Simulation summary

PdBaSiGe2 in I4mm by WC → electronic DOS in a window of about ±0.2 eV centered on the Fermi energy 0.396 states/eV per atom